Computed values

aqueous [Ce(HSO4)(H2O)8]³⁺, tricapped trigonal prismatic, singlet, ligand bound by 1 sulfuryl O, protonated at sulfuryl O; ligand, in any protonation state: sulfate / B3LYP-D4/C-PCM with no outer waters / bond length Ce–O(sulfuryl) 2.312 Å / shortest Ce–OH2 bond length 2.420 Å / longest Ce–O(H2O) bond 2.573 Å